Computed values

We ran DFT (r2SCAN) on Mg2Ni3P (space group R-3m) (remark: metallic, and in good metals electrons carry most of the heat) and found that its κe (Wiedemann–Franz, 300 K) is 46 W m⁻¹ K⁻¹, its bulk-to-shear modulus ratio is 1.81, its longitudinal wave velocity is 6.67 km/s, its vt is 3.76 km/s, its vm is 4.18 km/s, its Debye temperature (ΘD) is 535 K and its minimum lattice thermal conductivity is 1.5 W m⁻¹ K⁻¹.
When Li4RhPdCd2 (space group P-4m2) is calculated with DFT (r2SCAN), the colour parameter L* is 83, the CIE a* is 1, the CIE b* is 2 and the CIELAB chroma C* is 3.
When orthorhombic Ag5Y6Zn (space group Cmmm) is calculated with DFT (r2SCAN), the average Y Bader charge is 1.58 e, the average Ag Bader charge is -1.61 e and the average Zn Bader charge is -1.41 e.
We ran hybrid DFT (HSE06) on monoclinic barium diselenide (space group Cm) and found that its theoretical smallest valence-to-conduction band separation at the same k-point is 2.01 eV and its theoretical electronic band gap Eg with SOC included is 1.97 eV.
When orthorhombic Ba3Pd2Sb3 (space group Cmcm) is calculated with r2SCAN+rVV10, the ε2^inter(0.5 eV) is 12, the ε2^inter(0.75 eV) is 5.6, the ε2^inter(1 eV) is 5.5, the ε2^inter(1.25 eV) is 9.3, the ε2^inter(1.5 eV) is 12 and the ε2^inter(2 eV) is 12.
We ran hybrid DFT (HSE06) on triclinic C12H9N3O2S (space group P-1) and found that its theoretical smallest valence-to-conduction band separation at the same k-point is 3.93 eV and its theoretical electronic band gap Eg with SOC included is 3.85 eV.
We ran DFT (r2SCAN) on orthorhombic MgPdSc (space group Cmcm) and found that its E_form is -0.62 eV per atom.
When monoclinic As2La4SeSn (space group P2/m) is calculated with r2SCAN+rVV10 (remark: metallic, and in good metals electrons carry most of the heat), the bulk-to-shear modulus ratio is 1.77, the longitudinal wave velocity is 4.30 km/s, the vt is 2.44 km/s, the vm is 2.71 km/s, the Debye temperature (ΘD) is 258 K and the minimum lattice thermal conductivity is 0.52 W m⁻¹ K⁻¹.
We ran DFT (r2SCAN) on monoclinic Nb7Ta2 (space group C2/m) and found that its volume is 18.0 Å^3/atom.
We ran r2SCAN with spin–orbit coupling on monoclinic Li2O4Rb2Sn (space group C2/m) and found that its Eg (r2SCAN+SOC) is 3.34 eV.
We ran DFT (r2SCAN) on orthorhombic LaNi (space group Cmcm) and found that its 5d-projected electron count per La site in the occupied bands is 2.4, its lanthanum 5d band centre (filled states only, Fermi level at zero) is -1.98 eV, its 4f-projected electron count per La site in the occupied bands is 0.2, its lanthanum 4f band centre (filled states only, Fermi level at zero) is -1.55 eV, its 3d-projected electron count per Ni site in the occupied bands is 8.9 and its nickel 3d band centre (filled states only, Fermi level at zero) is -1.81 eV.
We ran DFT (r2SCAN) on monoclinic Pd2Si4Y3 (space group C2/m) and found that its reflectance (λ = 450 nm) is 35 %, its reflectance (λ = 550 nm) is 47 %, its reflectance (λ = 633 nm) is 54 % and its reflectance (λ = 650 nm) is 54 %.
We ran r2SCAN+rVV10 on monoclinic Fr4S5Sb2 (space group Cm) and found that its theoretical smallest valence-to-conduction band separation at the same k-point is 2.65 eV, its theoretical electronic band gap Eg with SOC included is 2.52 eV and its theoretical Eg^dir (with SOC) is 2.61 eV.
We ran DFT (r2SCAN) on cubic CuInRhSc (space group F-43m) and found that its real part of the relative permittivity at 633 nm is -1.5 and its Im(ε) at 633 nm is 10.
When La2Co4GeSi3 (space group P4mm) is calculated with DFT (r2SCAN), the g(EF) is 0.59 per eV per atom.
We ran DFT (r2SCAN) on trigonal AlCaO6Te (space group P-31c) and found that its EFG tensor eigenvalue Vzz for Ca is -1.39 ×10²¹ V/m², its ηQ(Ca) is 0.00, its Ca NQCC (absolute value) is 1.37 MHz, its frequency of the uppermost Ca NQR line is 0.295 MHz, its EFG tensor eigenvalue Vzz for Al is 0.69 ×10²¹ V/m² and its ηQ(Al) is 0.00.